Relaxed structures from a DFT study of Cu on Ga's site at the As core of the Lomer edge dislocation in GaAs (F-43m)

They can include metastable forms and reference structures, such as a clean host or a free molecule. Learned potentials proposed many of the starting structures, and made any amorphous part.

The defect in the dipole's cell (As280CuGa279, net moment 0.1 μB), relaxed in r2SCAN:
560
Lattice="19.9079 -20.1493 -2.0116 19.9108 20.1493 1.9971 0 0 16.0337" pbc="T T T"
Ga 19.941 -18.001 -0.008
As 22.038 -16.564 -0.01
As 18.064 -16.51 -0.009
Ga 20.437 -12.251 -0.01
Ga 24.432 -12.286 -0.011
Ga 16.54 -12.144 -0.011
Ga 12.616 -11.991 -0.016
As 26.512 -10.889 -0.011
As 18.528 -10.755 -0.01
As 22.452 -10.815 -0.011
As 10.616 -10.662 -0.003
As 14.627 -10.685 -0.013
Ga 8.626 -6.669 -0.003
Ga 12.601 -6.671 -0.008
Ga 16.505 -6.563 -0.008
Ga 20.38 -6.475 -0.01
Ga 24.391 -6.468 -0.012
Ga 28.476 -6.379 -0.011
Ga 32.578 -6.38 -0.012
As 10.617 -5.36 -0.004
As 6.721 -5.22 -0.002
As 14.51 -5.221 -0.006
As 18.364 -5.037 -0.009
As 22.33 -5.026 -0.01
As 26.367 -4.975 -0.013
As 34.689 -4.977 -0.013
As 30.528 -4.857 -0.013
Ga 9.395 -1.236 -0.004
Ga 11.83 -1.239 -0.003
Ga 5.544 -0.82 -0.002
Ga 15.687 -0.82 -0.007
Ga 1.53 -0.738 -0.002
Ga 19.712 -0.737 -0.01
Ga 23.766 -0.683 -0.015
Ga 37.314 -0.694 -0.017
Ga 27.895 -0.597 0.014
Ga 33.221 -0.614 -0.009
As 19.546 -19.401 1.996
Ga 18.286 -15.096 1.995
Ga 22.254 -15.141 1.995
As 20.325 -13.673 1.995
As 24.345 -13.74 1.994
As 16.472 -13.516 1.996
Ga 18.535 -9.361 1.994
Ga 22.46 -9.369 1.993
Ga 26.504 -9.398 1.993
Ga 10.616 -9.325 2.001
Ga 14.627 -9.337 1.992
As 8.607 -8.009 2.003
As 12.628 -8.011 1.998
As 16.579 -7.935 1.995
As 20.476 -7.9 1.994
As 24.468 -7.932 1.992
As 28.515 -7.882 1.992
Ga 10.61 -4.028 1.999
Ga 6.836 -3.858 2.002
Ga 14.39 -3.86 1.996
Ga 18.171 -3.624 1.995
Ga 22.15 -3.592 1.993
Ga 26.237 -3.526 1.996
Ga 34.821 -3.521 1.993
Ga 30.524 -3.369 1.997
As 8.787 -2.512 2
As 12.441 -2.513 2.003
As 5.112 -2.211 2.002
As 16.119 -2.212 1.998
As 20.061 -2.146 1.995
As 24.077 -2.114 1.99
As 36.982 -2.115 1.989
As 28.238 -2.041 2.002
As 32.823 -2.028 1.993
Ga 8.181 1.91 2.001
Ga 13.048 1.908 2.001
Ga 4.048 2.1 2.003
Ga 17.187 2.097 1.999
Ga 21.21 2.148 1.996
Ga 25.156 2.21 1.985
Ga 35.912 2.206 1.987
Ga 28.8 2.641 1.965
Ga 32.249 2.68 1.979
As 10.617 3.103 2.001
As 6.237 3.466 2.001
As 14.996 3.46 2.002
As 19.108 3.581 1.999
As 23.085 3.64 1.995
As 26.793 3.938 1.981
As 34.272 3.934 1.989
As 30.511 4.274 1.984
Ga 8.601 7.715 2
Ga 12.635 7.714 2
Ga 16.711 7.86 2
Ga 20.704 7.897 1.998
Ga 24.592 8.019 2.001
Ga 28.509 8.182 1.998
As 10.618 9.237 2
As 14.632 9.259 1.999
As 18.688 9.332 2
As 22.605 9.404 2.001
As 26.502 9.484 2
Ga 24.634 13.59 1.997
Ga 16.757 13.68 1.999
Ga 20.764 13.675 1.999
As 18.816 15.124 1.998
As 22.778 15.115 1.997
Ga 19.942 -18.002 4
As 22.038 -16.564 3.999
As 18.066 -16.509 4
Ga 20.44 -12.251 3.999
Ga 24.433 -12.286 3.998
Ga 16.545 -12.141 4.001
Ga 12.628 -11.98 4.002
As 26.513 -10.889 3.997
As 18.532 -10.752 4
As 22.454 -10.815 3.997
As 10.615 -10.668 4.003
As 14.636 -10.677 4.001
Ga 8.627 -6.667 4.005
Ga 12.603 -6.669 4
Ga 16.504 -6.567 4
Ga 20.379 -6.476 3.999
Ga 24.385 -6.475 3.999
Ga 28.473 -6.386 3.998
Ga 32.581 -6.386 3.998
As 10.618 -5.359 4.005
As 6.721 -5.218 4.006
As 14.512 -5.22 4.003
As 18.363 -5.039 4
As 22.328 -5.027 3.998
As 26.361 -4.984 3.999
As 34.69 -4.98 3.997
As 30.529 -4.866 3.999
Ga 9.394 -1.237 4.005
Ga 11.83 -1.239 4.006
Ga 5.545 -0.82 4.007
Ga 15.684 -0.821 4.002
Ga 1.53 -0.74 4.007
Ga 19.707 -0.741 4
Ga 23.751 -0.697 3.997
Ga 37.312 -0.696 3.993
Ga 27.843 -0.627 3.998
Ga 33.218 -0.62 3.995
As 7.745 0.528 4.005
As 13.486 0.524 4.006
As 3.67 0.697 4.007
As 17.565 0.693 4.003
As 21.601 0.746 4
As 25.641 0.82 3.996
As 35.421 0.82 3.993
As 29.282 1.349 4.001
As 31.767 1.35 3.995
Ga 10.618 4.631 4.005
Ga 6.402 4.909 4.005
Ga 14.832 4.905 4.005
Ga 18.889 5.005 4.003
Ga 22.86 5.052 3.999
Ga 26.685 5.299 3.986
Ga 34.367 5.306 3.992
Ga 30.522 5.569 3.987
As 8.582 6.209 4.005
As 12.653 6.208 4.005
As 16.798 6.405 4.005
As 20.819 6.474 4.003
As 24.673 6.634 3.999
As 28.518 6.842 3.997
As 32.529 6.837 3.994
Ga 10.619 10.743 4.004
Ga 14.64 10.751 4.004
Ga 18.683 10.779 4.004
Ga 22.603 10.794 4.005
Ga 26.508 10.826 4.002
As 16.675 12.217 4.003
As 24.557 12.224 4.002
As 12.631 12.268 4.003
As 20.663 12.253 4.004
Ga 22.971 16.528 4
Ga 19.001 16.557 4.002
As 21.084 18.005 4
As 19.546 -19.401 6.005
Ga 18.286 -15.095 6.005
Ga 22.254 -15.141 6.004
As 20.325 -13.673 6.003
As 24.345 -13.74 6.002
As 16.471 -13.517 6.005
Ga 18.535 -9.361 6.006
Ga 22.458 -9.371 6.003
Ga 26.503 -9.4 6.002
Ga 10.616 -9.324 6.004
Ga 14.626 -9.337 6.008
As 8.607 -8.008 6.009
As 12.628 -8.01 6.006
As 16.579 -7.935 6.008
As 20.475 -7.9 6.004
As 24.466 -7.936 6.002
As 28.514 -7.885 6.002
Ga 10.609 -4.028 6.009
Ga 6.836 -3.859 6.011
Ga 14.389 -3.86 6.007
Ga 18.169 -3.625 6.004
Ga 22.145 -3.596 6.003
Ga 26.232 -3.527 6.002
Ga 34.821 -3.522 6
Ga 30.525 -3.37 6.001
As 8.787 -2.512 6.008
As 12.44 -2.514 6.012
As 5.112 -2.211 6.011
As 16.118 -2.212 6.007
As 20.059 -2.148 6.005
As 24.072 -2.118 6.003
As 36.982 -2.116 5.999
As 28.231 -2.032 6.001
As 32.821 -2.025 6
Ga 8.181 1.909 6.01
Ga 13.047 1.907 6.01
Ga 4.048 2.099 6.011
Ga 17.186 2.096 6.007
Ga 21.205 2.145 6.005
Ga 25.147 2.203 6.004
Ga 35.914 2.207 5.998
Ga 28.793 2.677 6
Ga 32.254 2.682 6
As 10.616 3.103 6.009
As 6.238 3.466 6.009
As 14.995 3.46 6.01
As 19.106 3.581 6.008
As 23.081 3.638 6.006
As 26.776 3.941 6.002
As 34.276 3.937 5.999
As 30.522 4.281 6
Ga 8.602 7.714 6.009
Ga 12.635 7.714 6.009
Ga 16.71 7.86 6.009
Ga 20.703 7.897 6.007
Ga 24.598 8.007 6.004
Ga 28.51 8.17 6.001
As 10.618 9.236 6.008
As 14.632 9.259 6.008
As 18.688 9.332 6.008
As 22.611 9.397 6.006
As 26.505 9.477 6.004
Ga 24.634 13.593 6.005
Ga 16.759 13.678 6.008
Ga 20.763 13.678 6.006
As 18.815 15.125 6.006
As 22.776 15.117 6.005
Ga 19.941 -18.001 8.009
As 22.038 -16.564 8.008
As 18.064 -16.51 8.009
Ga 20.437 -12.252 8.009
Ga 24.431 -12.287 8.007
Ga 16.54 -12.144 8.012
Ga 12.615 -11.991 8.02
As 26.511 -10.89 8.007
As 18.528 -10.755 8.01
As 22.452 -10.816 8.008
As 10.615 -10.662 8.009
As 14.626 -10.686 8.015
Ga 8.625 -6.669 8.014
Ga 12.6 -6.67 8.01
Ga 16.505 -6.563 8.01
Ga 20.379 -6.475 8.009
Ga 24.385 -6.474 8.006
Ga 28.473 -6.386 8.005
Ga 32.581 -6.386 8.004
As 10.616 -5.36 8.013
As 6.72 -5.22 8.015
As 14.509 -5.221 8.012
As 18.363 -5.036 8.01
As 22.328 -5.027 8.009
As 26.361 -4.984 8.004
As 34.69 -4.979 8.004
As 30.529 -4.866 8.004
Ga 9.394 -1.237 8.013
Ga 11.829 -1.239 8.015
Ga 5.544 -0.82 8.015
Ga 15.684 -0.821 8.011
Ga 1.53 -0.74 8.016
Ga 19.707 -0.741 8.01
Ga 23.751 -0.697 8.01
Ga 37.312 -0.696 8.004
Ga 27.843 -0.628 8.005
Ga 33.218 -0.62 8.005
As 7.744 0.528 8.014
As 13.486 0.524 8.015
As 3.67 0.697 8.016
As 17.565 0.693 8.012
As 21.601 0.745 8.01
As 25.641 0.819 8.011
As 35.421 0.82 8.003
As 29.282 1.348 7.999
As 31.767 1.35 8.006
Ga 10.618 4.631 8.014
Ga 6.402 4.909 8.014
Ga 14.832 4.905 8.014
Ga 18.889 5.004 8.013
Ga 22.859 5.052 8.013
Ga 26.685 5.299 8.017
Ga 34.367 5.306 8.006
Ga 30.522 5.569 8.014
As 8.582 6.209 8.014
As 12.653 6.207 8.013
As 16.798 6.405 8.014
As 20.819 6.474 8.012
As 24.672 6.634 8.009
As 28.518 6.842 8.006
As 32.529 6.837 8.005
Ga 10.619 10.74 8.013
Ga 14.642 10.749 8.013
Ga 18.684 10.779 8.012
Ga 22.603 10.794 8.007
Ga 26.508 10.826 8.005
As 16.676 12.216 8.012
As 24.557 12.224 8.007
As 12.632 12.264 8.013
As 20.663 12.253 8.009
Ga 22.971 16.528 8.01
Ga 19.001 16.556 8.011
As 21.084 18.005 8.009
As 19.546 -19.402 10.013
Ga 18.277 -15.096 10.014
Ga 22.249 -15.142 10.013
As 20.318 -13.674 10.013
As 24.342 -13.741 10.011
As 16.459 -13.521 10.016
Ga 18.535 -9.361 10.013
Ga 22.459 -9.369 10.012
Ga 26.504 -9.398 10.011
Ga 10.613 -9.327 10.016
Ga 14.626 -9.334 10.014
As 8.605 -8.01 10.018
As 12.625 -8.012 10.015
As 16.579 -7.934 10.014
As 20.475 -7.9 10.013
As 24.468 -7.932 10.012
As 28.514 -7.882 10.011
Ga 10.609 -4.028 10.017
Ga 6.835 -3.859 10.019
Ga 14.39 -3.859 10.015
Ga 18.172 -3.622 10.014
Ga 22.15 -3.591 10.014
Ga 26.237 -3.526 10.007
Ga 34.821 -3.521 10.007
Ga 30.524 -3.369 10.005
As 8.786 -2.512 10.017
As 12.44 -2.514 10.021
As 5.112 -2.211 10.02
As 16.119 -2.212 10.016
As 20.062 -2.146 10.016
As 24.077 -2.114 10.016
As 36.983 -2.115 10.008
As 28.238 -2.042 10.001
As 32.823 -2.028 10.007
Ga 8.18 1.91 10.018
Ga 13.048 1.908 10.018
Ga 4.048 2.1 10.02
Ga 17.187 2.097 10.015
Ga 21.21 2.148 10.015
Ga 25.156 2.21 10.022
Ga 35.912 2.206 10.009
Ga 28.799 2.64 10.035
Ga 32.248 2.68 10.022
As 10.616 3.103 10.018
As 6.237 3.466 10.018
As 14.996 3.46 10.019
As 19.108 3.581 10.018
As 23.085 3.64 10.018
As 26.793 3.938 10.023
As 34.272 3.934 10.009
As 30.511 4.274 10.016
Ga 8.601 7.714 10.018
Ga 12.635 7.713 10.018
Ga 16.711 7.86 10.018
Ga 20.704 7.897 10.017
Ga 24.591 8.019 10.007
Ga 28.508 8.182 10.005
As 10.618 9.236 10.018
As 14.632 9.259 10.018
As 18.688 9.332 10.017
As 22.605 9.404 10.01
As 26.502 9.484 10.007
Ga 24.634 13.59 10.013
Ga 16.759 13.678 10.015
Ga 20.764 13.675 10.014
As 18.816 15.124 10.014
As 22.777 15.115 10.014
Ga 19.921 -17.999 12.017
As 22.026 -16.565 12.016
As 18.036 -16.51 12.016
Ga 20.437 -12.251 12.016
Ga 24.431 -12.286 12.015
Ga 16.541 -12.144 12.017
Ga 12.62 -11.985 12.018
As 26.512 -10.889 12.015
As 18.528 -10.754 12.017
As 22.452 -10.815 12.015
As 10.611 -10.667 12.02
As 14.63 -10.681 12.017
Ga 8.625 -6.67 12.022
Ga 12.6 -6.67 12.018
Ga 16.505 -6.563 12.018
Ga 20.38 -6.475 12.016
Ga 24.391 -6.468 12.016
Ga 28.475 -6.38 12.014
Ga 32.578 -6.38 12.014
As 10.616 -5.36 12.021
As 6.72 -5.22 12.023
As 14.51 -5.221 12.02
As 18.364 -5.037 12.017
As 22.329 -5.026 12.017
As 26.367 -4.975 12.017
As 34.689 -4.977 12.013
As 30.528 -4.857 12.016
Ga 9.394 -1.236 12.022
Ga 11.83 -1.239 12.024
Ga 5.544 -0.82 12.024
Ga 15.687 -0.82 12.02
Ga 1.53 -0.739 12.025
Ga 19.712 -0.737 12.02
Ga 23.766 -0.683 12.021
Ga 37.314 -0.694 12.013
Ga 27.895 -0.599 11.988
Ga 33.22 -0.614 12.009
As 7.744 0.528 12.022
As 13.488 0.524 12.023
As 3.669 0.697 12.024
As 17.569 0.693 12.02
As 21.61 0.746 12.018
As 25.664 0.817 12.016
As 35.421 0.816 12.01
As 31.742 1.321 11.996
Ga 10.618 4.631 12.023
Ga 6.4 4.909 12.023
Ga 14.834 4.904 12.023
Ga 18.893 5.004 12.023
Ga 22.865 5.055 12.025
Ga 26.668 5.312 12.035
Ga 34.352 5.298 12.019
Ga 30.487 5.544 12.044
As 8.581 6.208 12.023
As 12.654 6.207 12.023
As 16.8 6.404 12.023
As 20.821 6.474 12.022
As 24.662 6.652 12.009
As 32.504 6.819 12.022
As 28.507 6.854 12.003
Ga 10.619 10.743 12.022
Ga 14.64 10.751 12.021
Ga 18.683 10.78 12.021
Ga 22.603 10.793 12.017
Ga 26.507 10.822 12.016
As 16.675 12.217 12.02
As 24.557 12.222 12.017
As 12.631 12.268 12.022
As 20.664 12.252 12.018
Ga 22.971 16.527 12.018
Ga 19.001 16.556 12.019
As 21.084 18.005 12.018
As 29.272 1.386 12.059
As 19.546 -19.402 14.022
Ga 18.277 -15.096 14.019
Ga 22.25 -15.142 14.019
As 20.319 -13.674 14.019
As 24.342 -13.741 14.019
As 16.459 -13.522 14.019
Ga 18.535 -9.361 14.021
Ga 22.46 -9.369 14.019
Ga 26.505 -9.396 14.019
Ga 10.613 -9.327 14.023
Ga 14.627 -9.334 14.02
As 8.605 -8.01 14.027
As 12.626 -8.012 14.022
As 16.58 -7.934 14.022
As 20.476 -7.9 14.02
As 24.469 -7.932 14.019
As 28.515 -7.88 14.018
Ga 10.609 -4.029 14.025
Ga 6.836 -3.859 14.028
Ga 14.39 -3.86 14.023
Ga 18.173 -3.623 14.021
Ga 22.153 -3.591 14.02
Ga 26.253 -3.508 14.019
Ga 34.817 -3.517 14.017
Ga 30.511 -3.352 14.018
As 8.787 -2.512 14.025
As 12.44 -2.514 14.029
As 5.112 -2.212 14.028
As 16.119 -2.213 14.024
As 20.063 -2.147 14.022
As 24.08 -2.114 14.02
As 36.984 -2.117 14.015
As 28.242 -2.006 14.018
As 32.822 -2.02 14.017
Ga 8.178 1.91 14.026
Ga 13.054 1.907 14.026
Ga 4.04 2.1 14.028
Ga 17.204 2.097 14.024
Ga 21.253 2.153 14.022
Ga 25.276 2.236 14.02
Ga 35.869 2.215 14.015
Cu 28.723 2.557 14.017
Ga 32.156 2.656 14.017
As 10.618 3.102 14.026
As 6.233 3.465 14.026
As 15.007 3.459 14.027
As 19.134 3.579 14.025
As 23.147 3.643 14.023
As 34.198 3.925 14.015
As 26.923 3.984 14.018
As 30.361 4.214 14.017
Ga 8.601 7.715 14.026
Ga 12.635 7.714 14.026
Ga 16.71 7.861 14.026
Ga 20.702 7.898 14.024
Ga 24.591 8.013 14.021
Ga 28.506 8.169 14.018
As 10.618 9.237 14.026
As 14.631 9.26 14.026
As 18.687 9.334 14.025
As 22.606 9.403 14.023
As 26.502 9.479 14.021
Ga 24.634 13.589 14.022
Ga 16.757 13.68 14.024
Ga 20.764 13.675 14.023
As 18.816 15.124 14.023
As 22.777 15.115 14.022
As 7.745 0.528 16.031
As 13.488 0.524 16.032
As 3.669 0.697 16.032
As 17.569 0.693 16.029
As 21.61 0.747 16.027
As 25.664 0.818 16.025
As 35.422 0.816 16.019
As 31.744 1.322 16.039
As 29.275 1.386 15.974
Ga 10.618 4.631 16.03
Ga 6.4 4.909 16.03
Ga 14.834 4.905 16.03
Ga 18.893 5.004 16.027
Ga 22.867 5.055 16.021
Ga 26.67 5.312 16.003
Ga 34.353 5.298 16.012
Ga 30.49 5.545 15.989
As 8.581 6.208 16.03
As 12.654 6.207 16.03
As 16.8 6.404 16.03
As 20.822 6.474 16.028
As 24.664 6.651 16.033
As 32.506 6.82 16.01
As 28.509 6.855 16.034
Ga 10.618 10.744 16.03
Ga 14.64 10.752 16.029
Ga 18.683 10.78 16.029
Ga 22.603 10.793 16.028
Ga 26.508 10.822 16.025
As 16.675 12.218 16.029
As 24.557 12.222 16.026
As 12.63 12.269 16.029
As 20.664 12.252 16.028
Ga 22.971 16.527 16.026
Ga 19.001 16.555 16.027
As 21.084 18.004 16.026
